First-principles data

Within GAM, Li3ZnSc8Ni4 (I4/mmm) is found to have an atomic volume of 18 A^3/atom.